First-principles data

According to ωB97M-V//r2SCAN+rVV10, AlMe2Cl adsorbed on hydroxylated α-Al2O3(0001), with 15.3 bridging OH per nm² (0.73 intact molecules per nm²) (remark: not checked against measurements) has an adsorption energy relative to half a free dimethylaluminium chloride molecule, [AlMe2Cl]2 of -1.32 eV.
At the HSE06-D3(BJ) level, the band of the symmetric N-H stretch of weakly hydrogen-bonded NH2 bonded to Si (the higher in wavenumber of 2 such; 3 modes per cell) at the reacting site before the step N-H* + HfCl4 → N-HfCl3* + HCl on SiO2(101) (α-cristobalite, 4.9 NH2/nm²) (in-plane cell area of 1.6 nm²) (remark: such values missed their lab check in r2SCAN+rVV10; one of several forms of this termination) shows an intensity-weighted harmonic frequency ΣI_iω_i/ΣI_i of 3509 1/cm.
According to r2SCAN + T-matrix and Boltzmann transport, Sb on Si's site in 4H-SiC [P63mc] (4H polytype, hexagonal (h) Si site, charge +1, no free-carrier scattering, 1e20 defects/cm³) (remark: this method missed its lab check on dopants that give free carriers) has an avg. phonon-defect scattering rate (ΔM only, f = 2 THz) of 1.0 ns⁻¹, an avg. phonon-defect scattering rate (ΔM only, f = 3 THz) of 8.2 ns⁻¹, an avg. phonon-defect scattering rate (ΔM only, f = 4 THz) of 60 ns⁻¹, an avg. phonon-defect scattering rate (ΔM only, f = 6 THz) of 320 ns⁻¹, an avg. phonon-defect scattering rate (ΔM only, f = 8 THz) of 78 ns⁻¹ and an avg. phonon-defect scattering rate (ΔM only, f = 12 THz) of 65 ns⁻¹.
According to PBEsol (partly with r2SCAN force constants) + T-matrix and Boltzmann transport, interstitial Mg in ZnInGaO4 [R3m] (ordered model, charge +2, no free-carrier scattering, 1e20 defects/cm³, averaged over directions) (remark: the same calculation in r2SCAN missed its lab check on dopants that give free carriers; the defect's scattering is probably a little low; the real, disordered material conducts heat much less well; probably a little high, from the phonon mesh) has a decrease in the lattice contribution to the thermal conductivity at 300 K of 21 % and an added lattice thermal resistivity Δ(1/κL) at 300 K of 11 m K/kW.
At the RPBE-D3//r2SCAN+rVV10 level, tBuCOOH adsorbed on hydroxylated monoclinic HfO2(-111), with 2.3 terminal OH and 2.3 bridging OH per nm² (0.76 intact molecules per nm²) (remark: not checked against measurements; at best metastable, as a reacted form is lower in r2SCAN+rVV10) shows an adsorbate binding energy Eb (more negative = stronger binding) of -1.36 eV.
According to r2SCAN+rVV10, monolayer H-terminated Si(110) (one H per top Si atom) after adsorbing 0.8 HCl molecules per nm² (surface area of 1.25 nm² per cell) (remark: a rebuilt layer, which a real surface needn't reach; from a provisional projection) has a pre-modification mean ICOHP of the Si-Si back bonds that survive, at surface Si that becomes bonded to 1 added Cl of -5.56 eV and a post-modification mean ICOHP of surviving Si-Si back bonds at surface Si bonded to 1 added Cl of -5.60 eV.
According to ωB97M-V//ωB97X-D3(BJ), the gas-phase dissociation GeMe(NH2)2⁺ → Ge(NH2)2 + CH3⁺ (remark: not checked against measurements) has an E_diss at 0 K of 4.86 eV.
At the optB88-vdW//r2SCAN+rVV10 level, the reaction C4H10O3P* + H2 → BuPO3H2 + H* at a full inhibitor layer of butylphosphonic acid (bound by BuPO3H2 → PC4H10O3* + ½ H2; 5.4 per nm²) on bare Cu(111) slab (A = 1.48 nm² per cell) (remark: r2SCAN+rVV10 missed its lab check on layers' densities and losses; the saddle may be that of another motion; the top comes before the co-reactant splits) shows a transition-state energy relative to the separated reactants of 0.97 eV.
According to LAK on r2SCAN geometries, a Ga atom (bonded to 6 O; 2.32 Å from the defect) at an O vacancy holding two H (charge +2; as one H on metal and a hydroxyl; the missing O was bonded to 4 In; nearest metals In at 2.0 Å, In at 2.3 Å, In at 2.4 Å, In at 2.7 Å and In at 3.6 Å) in amorphous mixed oxide of indium, gallium and zinc in the atomic proportions 2:1:1 (remark: such values missed their lab check; a learned potential made the glass) has a ⁷¹Ga NMR quadrupolar coupling parameter C_Q of -10.5 MHz.
According to ωB97M(2) with measured sublimation enthalpies, the reaction Ir(MeCp)(cod)(g) + 9/4 CH3OH(g) → Ir(s) + 7 C2H4(g) + 9/4 CO(g) (cod: 1,5-cyclooctadiene) (remark: the same calculation in ωB97M-V missed its lab check) has a reaction enthalpy at 298 K of 5.09 eV.
At the DFT (r2SCAN) level, an In atom (bonded to 5 O; 2.34 Å from the defect) at an O vacancy (charge +2; the missing O was bonded to 2 In and 1 Zn; nearest metals In at 2.3 Å, In at 2.6 Å, Zn at 2.8 Å, Ga at 2.9 Å and Ga at 3.4 Å) in amorphous In-Ga-Zn oxide (In:Ga:Zn = 3:2:1) (remark: not checked against measurements; a learned potential made the glass; without the cell's charged background, about 0.2 eV higher per unit of positive charge; with the core hole its sign may differ) shows an initial-state In 1s binding energy relative to the average for indium in the defect-free film of 0.92 eV and a defect-induced initial-state shift in the In 1s binding energy of the same atom of 0.42 eV.
At the PBE0-D3(BJ)//ωB97X-D3(BJ) level, the gas-phase dissociative ionization e⁻ + InMe3(py) → InMe3 + pyridine⁺ + 2 e⁻ (py: pyridine) (remark: not checked against measurements) shows a thermochemical threshold at 0 K of 9.65 eV.